Within TASK, near-interface oxygen vacancy in a-Al2O3/a-SiO2 (5.9 Å into the amorphous SiO2 from interface 1, at a site bonded to 2 Si) (remark: one site in one model; shallow levels aren't counted) is found to have a stable defect charge at EF − EV = 0, with EV that of a-Al2O3 of 2 e and a stable charge state with the Fermi level at the conduction band minimum of a-Al2O3 of -2 e.